DFT results

Compound	Space group	System	expt.	Method	Remark	Result
ZrFeSb(11-20) surface	P6$_3$mc, no. 186	8.6 Å thick film	-	hybrid DFT (HSE06)	doubtful	WF 4.07 eV
Y$_4$Sn$_3$Si$_5$	C2, no. 5	-	-	DFT (PBEsol)	-	theoretical density 5.281 g/cc; average nearest-neighbour interatomic distance 2.635 Å; lattice parameter a 5.592 Å; length of lattice vector b 17.19 Å; c-axis length 5.575 Å; interaxial angle β in the conventional cell 90.89 degrees
corundum-type V$_2$O$_3$	R-3c, no. 167	vanadium-site Mn, site fraction 1/16	-	DFT (PBEsol)	doubtful	mean density of states in a window of roughly ±0.4 eV centred on E$_F$ 0.577 states/eV per atom; electron spin polarization in an energy window around E$_F$ 21.58 %; net magnetic moment of the simulation cell (spin only) 17.57 μ_B; maximum local spin moment 3.061 μ_B
Ba$_2$CaAl$_2$P$_4$	C2/m, no. 12	-	-	DFT (PBEsol)	doubtful: the gap is so narrow that the bands may be inverted	hole conductivity effective mass (directional harmonic mean) 0.695 m_0
Nb$_3$Au	Pm-3n, no. 223	-	-	r²SCAN+D3(BJ)-ATM	-	mean density of states in a window of roughly ±0.4 eV centred on E$_F$ 1.133 states/eV per atom
Al$_5$AsSb$_4$	I-4, no. 82	Sb-site Te, site fraction 1/16	-	PET-OMat-S (machine-learned potential)	-	substitution energy E$_{sub}$ -0.18 eV
beta-Ta$_2$N	-	Ta-site Ge, site fraction 1/18	-	BEEF-vdW	-	substitution energy E$_{sub}$ 3.05 eV
NaGeP	P63mc	(10-10) surface, 12.5 Å film	-	DFT (PBEsol)	-	surface energy γ 0.88 J m⁻²
In$_2$Ga$_2$Al$_3$N$_7$	R3m, no. 160	-	-	DFT (PBEsol)	-	bulk modulus K 173 GPa
Mg$_6$SSe$_5$(010) surface	C2/m, no. 12	17.2 Å thick film	-	DFT (PBEsol)	-	ionization potential 4.94 eV
PbSn4S5	I4	neutral Sn-on-S antisite (next to 1 Pb and 5 Sn), 30-atom cell	-	HISS	doubtful: the cells may differ in a second way, such as a distortion that only some of them made, so their differences needn't come from the stated change	calculated energy of the lowest unoccupied state relative to the highest occupied state 0.104 eV
NbRuNiAl	F-43m, no. 216	-	-	DFT (PBEsol)	-	minimum optical phonon frequency ω$_{min}$ at the Γ point (imaginary modes negative) 138.7 1/cm
Mn12Si3Ge	Pm-3m	-	-	DFT (r2SCAN)	doubtful: the cells may be in different spin or electronic states, so their differences needn't come from the stated change	theoretical density 7.744 g/cc; average nearest-neighbour interatomic distance 2.411 Å; lattice parameter a 5.593 Å; mean Ge–neighbor distance (8 nearest neighbors) 2.445 Å; mean Si–neighbor distance (8 nearest neighbors) 2.415 Å
Mn$_2$CoO$_6$	C2/m, no. 12	atomically thin sheet, thickness 1 layer	-	r²SCAN+D3(BJ)	not the ground state	maximum local spin moment 2.688 μ_B
BaHgAsF(100) surface	P4/nmm, no. 129	8.9 Å thick film	-	DFT (r2SCAN)	-	average nearest-neighbour interatomic distance 2.616 Å; slab thickness between the outermost nuclei 7.040 Å; minimum nearest-neighbour distance 2.547 Å
Ga$_4$Al$_2$P$_3$Sb$_3$	Pm, no. 6	neutral Ga antisite on the Sb site (next to 1 Al and 3 Ga), supercell of 24 atoms	-	hybrid DFT (HSE06)	-	calculated energy of the lowest unoccupied state relative to the highest occupied state 0.000 eV
Ta$_2$Nb$_5$	-	(0001)-oriented film, parent-cubic {111} orientation, thickness of about 13 Å, with replacement of the outermost tantalum by molybdenum	-	MS-B86bl	-	WF 3.99 eV
δ-Pd$_2$Al$_3$(10-10) surface	-	14.6 Å thick film	-	DFT (r2SCAN)	-	surface energy γ 1.94 J m⁻²
V$_3$Mo$_5$N$_8$	P-3m1, no. 164	neutral vanadium antisite on the Mo site (site 2 of 3), supercell of 32 atoms	-	DFT (PBEsol)	-	mean density of states in a window of roughly ±0.4 eV centred on E$_F$ 0.478 states/eV per atom
LiCaGaN$_2$(010) surface	P2$_1$/c, no. 14	13.8 Å thick film	-	hybrid DFT (HSE06)	-	calculated E$_{gap}$ 2.78 eV
TaNbN2	P3m1	-	-	hybrid DFT (HSE06)	-	heat of formation -1.23 eV/atom
NbVMo$_3$(001) surface	Cmcm, no. 63	6.6 Å thick film	-	hybrid DFT (HSE06)	doubtful: it includes the strain energy of another functional's geometry	surface energy γ 3.13 J m⁻²
L12 Au$_3$Cu	-	Cu-site Ga, dopant: Ga, 12.5%	-	r²SCAN+SOC	-	mean density of states in a window of roughly ±0.4 eV centred on E$_F$ 0.301 states/eV per atom
cubic Y$_2$O$_3$	-	Y-site Pb (site 1 of 2), site fraction 1/16	-	DFT (PBEsol)	-	substitution energy E$_{sub}$ 7.32 eV
SnSO	Imma, no. 74	-	SnSO (phase not stated): density 5.31 g/cm³ (experimental, not X-ray)	DFT (r2SCAN)	-	theoretical density 4.967 g/cc; average nearest-neighbour interatomic distance 2.249 Å; lattice parameter a 6.685 Å; length of lattice vector b 7.335 Å; c-axis length 9.096 Å; mean S–neighbor distance (3 nearest neighbors) 2.539 Å
CaNi$_5$Al$_7$	C2, no. 5	Al-site Ga (next to 6 Al and 4 Ni), site fraction 1/14	-	HISS	-	mean density of states in a window of roughly ±0.4 eV centred on E$_F$ 0.305 states/eV per atom
CuMnBiSe$_3$(010) surface	P2$_1$/m, no. 11	7.9 Å thick film	-	r²SCAN+rVV10	not the ground state	net magnetization 0.83 μ_B/atom
MgCu2	P63/mmc	(10-10) surface, 8.5 Å film	-	r²SCAN+D3(BJ)-ATM	-	mean density of states in a window of roughly ±0.2 eV centred on E$_F$ 0.382 states/eV per atom
La$_2$AgF$_8$	C2/m, no. 12	-	-	SevenNet-l3i5 (machine-learned potential)	-	G$_H$ 16.88 GPa; VRH Young's modulus 43.30 GPa; Poisson's ratio (Voigt–Reuss–Hill average) 0.282; aggregate compressional wave velocity V$_P$ 3.454 km/s; transverse wave speed c$_T$ in a polycrystalline solid 1.902 km/s; elastic Debye temperature θ$_D$ 243.6 K
Ti2NbRu3	P4/mmm	(101) surface, 8.7 Å film	-	DFT (PBEsol)	-	mean density of states in a window of roughly ±0.2 eV centred on E$_F$ 0.760 states/eV per atom
Ba$_2$Sc$_2$O$_5$	P4/mmm, no. 123	Ba-site Y (8-fold site), site fraction 1/8	-	DD-r²SCANH	-	calculated max. energy gap near E$_F$ 2.935 eV; calculated energy of the lowest unoccupied state relative to the highest occupied state 0.000 eV
V$_2$W$_7$	P-3m1, no. 164	-	-	PET-MAD-S 1.6 (machine-learned potential)	-	volume per atom 15.4 Å³/atom